Calculated properties

1. a-InGaZnO (In:Ga:Zn = 4:2:3), In atom (bonded to 5 O; 3.75 Å from the defect) at an O vacancy (charge 0; the missing O was bonded to 1 In, 1 Ga and 2 Zn; nearest metals Ga at 1.7 Å, Zn at 1.9 Å, Zn at 2.0 Å, In at 2.9 Å and Ga at 3.2 Å): DFT-r2SCAN (remark: not checked against measurements; a learned potential made the glass; with the core hole its sign may differ) initial-state In 1s binding-energy shift (relative to its element's mean in the defect-free film) 0.09 eV, initial-state In 1s binding-energy shift (relative to the same atom without the defect) -0.03 eV
2. molecular H2 interstitial defect in amorphous GaZnO (Ga/Zn = 2/1), mean over near-void sites: HISS + transition-state theory with r²SCAN prefactors (remark: a learned potential made the glass; not checked against measurements) log10 of the lowest-barrier hop's rate per second (charge 0, H2 moves to another place, at 100 °C) 1.1, log10 of the lowest-barrier hop's rate per second (charge 0, H2 moves to another place, at 250 °C) 4.3, log10 of the lowest-barrier hop's rate per second (charge 0, H2 moves to another place, at 400 °C) 6.0
3. a 5-layer stack of H-MoTe2 in AbA CaC AbA CaC AbA stacking, sites lettered from the bottom, anions in capitals: DFT (LDA) (remark: not checked against measurements; the LDA lacks long-range dispersion) interlayer binding energy (per interface) 13.60 meV/Å²
4. cubic Y2O3 (space group Ia-3), Zn on Y's site, on the 24d site with 6 O neighbours at a mean 2.28 Å, with the pure elements as reservoirs: rev-vdW-DF2 with HSE06 band edges (remark: not checked against measurements) formation energy with Fermi level in mid gap 6.62 eV, most stable charge with Fermi level in mid gap -1 e
5. interstitial H2O (molecular or as 2 OH) in a-In-Ga-Zn-O with In:Ga:Zn = 2:1:2, at a site beside a void where it rests at charge 0 as two hydroxyls, with O bonded to In at 2.10 Å, In at 2.12 Å, and O bonded to Zn at 2.06 Å, Zn at 2.16 Å, In at 2.32 Å, Fermi level at the conduction band minimum, against water vapour: DD-PBE0 (remark: a learned potential made the glass; not checked against measurements, and a related check on crystals missed; without dispersion; one site in one model; includes a lasting rearrangement of the glass) formation energy (charge 0) -1.20 eV
6. clean RuAl(110), surface Al atom (bonded to 6 Ru and 3 Al, and to C and Co of the adsorbate; 0.1 Å below the adsorbate-free surface's top heavy atom) beside reacted Co(CO)3(NO) (split into C2CoNO3 (on Al and Ru) and CO (on Ru)), adsorbate coverage of 1.00 per nm²: PBEsol ΔSCF on r²SCAN+rVV10 geometries (remark: its lab check passed, but had no case like this; its calibration, in a metal, may not carry over; other products may be lower) core-level Al 2p3/2 binding energy (from the Fermi level, calibrated to one measured line) 72.08 eV
7. alpha-Si3N4, Ag dopant on a Si site, Wyckoff 6c, CN = 4 (N), d_avg = 1.74 Å: DFT-HSE06 (remark: less sure for a partly filled d or f shell; the host's gap may be too narrow) transition level above valence band (+1/0) 0.31 eV, transition level below conduction band (+1/0) 5.82 eV, transition level above valence band (0/-1) 1.32 eV, transition level below conduction band (0/-1) 4.82 eV, transition level above valence band (-1/-2) 2.14 eV, transition level below conduction band (-1/-2) 4.00 eV
8. wurtzite AlN with Mg on 2.08% of the cation sites and O on 2.08% of the anion sites, stress-free, one quasi-random Al47MgN47O cell: r²SCAN+rVV10 (remark: this method missed its lab check) electromechanical coupling kt² 7.2 %